First-principles data

Formula; Space group; Functional; net magnetic moment μ [Bohr magnetons per atom]
Rh2TaSbO8; Imm2, #44; r2SCAN; 0.0
Gd4AuBi3; Pm-3m, #221; r2SCAN; 3.8